DFT results

Q: What does r2SCAN+rVV10 give for Rb₂CaYbSb₂ (#115)?
A: The average Rb Bader charge is 0.73 e, the average Ca Bader charge is 1.36 e, the average Yb Bader charge is 1.26 e and the average Sb Bader charge is -2.04 e.

Task: estimate the r2SCAN result for Ag₃Mg₂F₇ (#139).
Answer: ab-plane hole mass 5.5 m₀

Q: What does r2SCAN+rVV10 give for K₃USb₂Se₆ (#12)?
A: The U-site μ_spin magnitude (incl. SOC) is 2.53 μB.

Q: What does r2SCAN give for Mn₃SiC (#63)?
A: The second-order elastic constant C44 is 115 GPa, the second-order elastic constant C55 is 110 GPa and the second-order elastic constant C66 is 145 GPa.

Q: What does r2SCAN+rVV10 give for C₁₄H₁₄F₂N₂NiO₁₀S₂ (#2)?
A: The me* (DOS) is 3.6 m₀, the effective density of states for electrons at T = 300 K is 1.7e+20 per cm³, the energy separation to the next conduction band of the same spin is 0.16 eV, the absolute energy difference between the majority- and minority-spin conduction band edges is 0.00 eV, the effective mass of a hole (m*h) is 23 m₀ and the DOS effective mass m*_DOS (holes) is 7.9 m₀.

Q: What does r2SCAN give for YPd4Al (Cmmm)?
A: The ΔHf is -0.85 eV per atom.

Q: What does r2SCAN+U give for Cr₂SnGeO₈ (#12)?
A: The Cr-site μ_spin magnitude (incl. SOC) is 1.80 μB and the net spin moment μS from a spin-orbit calculation is 4.00 μB per formula unit.

Q: What does r2SCAN+rVV10 give for C₁₆H₂₈CuN₄O₁₄ (#2)?
A: The electric field gradient Vzz at Cu is -12.7 ×10²¹ V/m², the (Vxx − Vyy)/Vzz at the Cu site is 0.06, the Cu NQCC (absolute value) is 67.5 MHz and the highest-frequency Cu NQR line is 33.8 MHz.

Task: estimate the r2SCAN+rVV10 result for La₂AsP (#123).
Answer: second-order elastic constant C11 133 GPa, second-order elastic constant C12 64.2 GPa, second-order elastic constant C13 26.7 GPa, second-order elastic constant C33 172 GPa, second-order elastic constant C44 34.5 GPa and second-order elastic constant C66 72.5 GPa

Q: What does r2SCAN give for TaV₂Sb (#40)?
A: The resistivity × MFP, worst axis is 40.0 ×10⁻¹⁶ Ω m².

Q: What does r2SCAN give for Li3NpTi2Se6 (C2/m)?
A: The electric field gradient Vzz at Ti is 4.84 ×10²¹ V/m², the (Vxx − Vyy)/Vzz at the Ti site is 0.53, the Ti NQCC (absolute value) is 28.9 MHz and the highest-frequency Ti NQR line is 6.01 MHz.

Task: estimate the r2SCAN result for FeRh₄Zn₂Ga (#123).
Answer: imaginary part of the dielectric constant due to interband transitions at 3 eV 15 and imaginary part of the dielectric constant due to interband transitions at 5 eV 6.0